DFT results

HSE06 hybrid DFT gives a mercury-for-hafnium substitution (Hg_{Hf}) in monoclinic HfO₂ (charge -3, spin 1/2, about C1 symmetry, nucleus: Hg with 6 O at 2.28 to 2.59 Å, part of the defect and with the most spin) (remark: this charge is never the stable one; the isotropic part lacks core polarization) a principal ¹⁹⁹Hg hyperfine coupling smallest in magnitude of 31815 MHz, a ¹⁹⁹Hg hyperfine tensor eigenvalue of intermediate absolute value of 31821 MHz and a Hg-199 hyperfine principal value with the largest modulus of 31858 MHz.